| compound | case | theory | remark | result |
|---|---|---|---|---|
| amorphous SiO2 with a surface OH concentration of 4.1 per nm² | reaction O-H* + (O)2InMe* → (O)3In* + CH4 (later ligand exchange; following O-H* + InMe3 → O-InMe2* + CH4 and then O-H* + O-InMe2* → (O)2InMe* + CH4; the grafted In is bonded to two O of the surface), in-plane supercell area 1.45 nm² | HSE06-D3(BJ)//r2SCAN+rVV10 | r2SCAN+rVV10 missed its lab check on barriers; may be largely strain; one patch of a glass that a learned potential made | activation energy from the start of the reaction path 1.44 eV; overall kinetic barrier for reaction and desorption (largest cumulative climb between any state and a later one) 1.50 eV |
| OH-covered Cu2O(100) (5.6 bridging OH per nm²), a model for native Cu oxide | reaction O-H* + HfCp(NMe2)3 → O-Hf(C5H5)(NMe2)2* + HNMe2 (HfCp(NMe2)3 = (cyclopentadienyl)tris(dimethylamido)hafnium), in-plane cell area 1.43 nm² | r2SCAN+rVV10 | this method missed its lab check on barriers | surface reaction barrier starting from the adsorbed state 0.18 eV; transition-state energy relative to the separated reactants -1.06 eV |
| clean Si(001) 2×1 | reaction AsH2C(CH3)3(g) → AsHC(CH3)3* + H* (dissociative adsorption) at neighbouring atoms of two dimers in one row (bare Ge and bare Ge), in-plane supercell area 2.36 nm² | r2SCAN+rVV10 | this method missed its lab check on barriers; the path was followed in a higher electronic state | barrier height referenced to the adsorbed state 0.60 eV; transition-state energy relative to the separated reactants -0.74 eV; reverse activation energy 1.13 eV |
| bare NiAl(110) surface | etch step NF3(g) → F (on 1 Al) + 2 F (each on 2 Al) + N (on 2 Al and 2 Ni) (NF3 breaking its N-F bond), 0.92 nm² slab cell | r2SCAN+rVV10 | not checked against measurements | E(TS) − E(adsorbed state) 0.21 eV; transition-state energy relative to the separated reactants 0.06 eV; reverse activation energy 10.37 eV; overall activation energy, taken as the largest climb from any state to a later one 0.21 eV |
| F-covered Si(001)-2×1 | reaction H2(g) + F* → H* + HF(g) (exchange with a surface group; the two bonds swap partners) at a surface Si atom, 2.36 nm² cell | RPBE//r2SCAN+rVV10 | not checked against measurements | barrier height referenced to the adsorbed state 2.06 eV; transition-state energy relative to the separated reactants 2.12 eV; reverse activation barrier measured from the adsorbed final state 1.37 eV; overall kinetic barrier for reaction and desorption (largest cumulative climb between any state and a later one) 2.12 eV |
| amorphous Si3N4 with 4.3 NH2 and 4.3 NH per nm² | reaction Co(CO)3(NO) → Co(CO)2(NO)* + CO, 1.16 nm² cell | rev-vdW-DF2//r2SCAN+rVV10 | r2SCAN+rVV10 missed its lab check on barriers; its edge-sharing tetrahedra may be unusually reactive; one patch of a glass that a learned potential made; the adsorbed and transition states count from slightly different forms of the surface; the slab has a lower form | surface reaction barrier starting from the adsorbed state 1.03 eV |
| clean InP(110) | reaction Si (adatom) + In (top layer) → Si (top layer) + In (adatom) (an adatom's exchange into the top layer), 1.47 nm² cell | rev-vdW-DF2//r2SCAN+rVV10 | not checked against measurements | E_a 0.23 eV; reverse activation energy 1.64 eV |
| OH-terminated amorphous Al2O3 (7.2 OH nm⁻²) | reaction Hf(NO3)4 → Hf(NO3)3* + NO3*, in-plane cell area 1.11 nm² | r2SCAN+rVV10 | this method missed its lab check on barriers; a lower path may exist; includes a surface proton's move; one patch of a glass that a learned potential made; other bonds change too; the slab has a lower form | surface reaction barrier starting from the adsorbed state 1.80 eV |